Calculated properties

With LAK on r2SCAN geometries, we obtain for a Ga atom (bonded to 4 O; 3.98 Å from the defect) at interstitial H (charge -1; as a hydroxyl; nearest metals Zn at 2.4 Å, Zn at 2.5 Å, Zn at 2.6 Å, In at 3.1 Å and Ga at 3.3 Å) in amorphous InGaZnO4 of low density (5.24 g/cm³) (remark: such values missed their lab check; a learned potential made the glass; metals trap two of the electrons, and in HSE06 such forms are almost never as stable as charge +1; includes a lasting rearrangement of the glass) a gallium-71 quadrupolar coupling C_Q of 22.8 MHz.